Formula & Symmetry & Case & Method & Remark & Result \\
\hline
beta-Ga$_{2}$O$_{3}$ & C2/m & complex formed by Ga-site Zn and O-site N (Zn$_{Ga}$–N$_{O}$), charge +3, spin 1/2, on the Ga site with 4 O at a mean 1.84 Å and the O site with 3 Ga at a mean 1.91 Å, about Cs symmetry, nucleus: Ga with 6 O at 1.86 to 2.25 Å, 2.62 Å from the atom with the most spin & HSE06 & the sign means little, as η is near 1 & quadrupole coupling eQVzz/h of ⁶⁹Ga -35.1 MHz; field-gradient asymmetry η 0.97 \\
amorphous SiO2 with 1.4 free OH per nm² & - & etch step (*O)3Si(OH) + H2O(g) + H2O(g) → (*O)2Si(OH)2 + *OH + H2O(g) (H2O breaking the Si-O back bond, with a second H2O as the proton's relay), at the Si that starts bonded to O at 1.62, O at 1.64, O at 1.64 and O at 1.66 Å, whose 1.66 Å bond breaks, 1.45 nm² cell & transition-state theory on rev-vdW-DF2//r2SCAN+rVV10 & r2SCAN+rVV10 missed its lab check on barriers; a higher saddle may lie on the way; one patch of a glass that a learned potential made; one site of one small amorphous model; the barrier may be largely the molecule's release from another site; the surface is metastable, as it has a lower form & log10 of the rate constant of crossing the barrier in s⁻¹ (from the adsorbed state, 25 °C) -12.0; log10 of the rate constant of crossing the barrier in s⁻¹ (from the adsorbed state, 250 °C) -1.2; log10 of the rate constant of crossing the barrier in s⁻¹ (from the adsorbed state, 600 °C) 4.6 \\
single V atom on S-deficient freestanding monolayer 1T-PtS$_{2}$, with a closest pair of S atoms removed from the top and bottom surfaces & - & where it lands & r2SCAN+rVV10 & this method missed its lab check & distance from the sheet's mid-plane 1.21 Å \\
hydroxylated monoclinic HfO2(-111), with 2.3 terminal OH and 2.3 bridging OH per nm² & - & band of the Hf-O stretch of O bonded to Hf and Si (one mode per cell) at the reacting site after the step O-H* + SiMe3Cl → O-SiMe3* + HCl, 1.3 nm² cell & r2SCAN+rVV10 & not checked against measurements; the product may have lower forms; less sure, as it couples to atoms that were held & infrared intensity (per cell, field normal to the surface) 8.6 km/mol \\